First-principles data

r2SCAN+rVV10 predicts that NbHBr6 (P-1) has a closest H–Br contact distance of 1.70 Å and a closest Nb–Br contact distance of 2.48 Å.

r2SCAN+rVV10 predicts that BaAcAlSe4 (P21/m) has a closest Al–Se contact distance of 2.36 Å, a closest Ac–Se contact distance of 3.12 Å and a closest Ba–Se contact distance of 3.25 Å.

r²SCAN predicts that HfTi3P4 (P3m1) has a closest Ti–P contact distance of 2.44 Å and a closest Hf–P contact distance of 2.55 Å.

r2SCAN+rVV10 predicts that Cs3Bi3USe8 (R-3m) has a closest U–Se contact distance of 2.86 Å, a closest Bi–Se contact distance of 2.95 Å and a closest Cs–Se contact distance of 3.57 Å.

r²SCAN predicts that ScTa2Fe3 (P4/mmm) has a closest Ta–Fe contact distance of 2.57 Å and a closest Sc–Fe contact distance of 2.79 Å.

r2SCAN+U predicts that NaTlPuF6 (P-31c) has a closest Pu–F contact distance of 2.17 Å, a closest Na–F contact distance of 2.31 Å and a closest Tl–F contact distance of 2.80 Å.

r2SCAN+U+rVV10 gives CsTlFe2Cl6 (C2/c) a closest Fe–Cl contact distance of 2.26 Å, a closest Tl–Cl contact distance of 3.08 Å and a closest Cs–Cl contact distance of 3.53 Å.

r²SCAN predicts that Ca11Mg9Zn4 (Cmmm) has a closest Ca–Zn contact distance of 3.07 Å, a closest Mg–Zn contact distance of 3.18 Å and a closest Ca–Mg contact distance of 3.36 Å.